DFT results

Within HSE, interstitial H in amorphous InGaZnO4 of low density (5.53 g/cm³) (mean over 6 sites with 1 Ga + 2 Zn around the hydroxyl's O) (remark: a learned potential made the glass; not checked against measurements) is found to have a lowest single-hop barrier, charge +1, proton hopping to another O of 0.53 eV.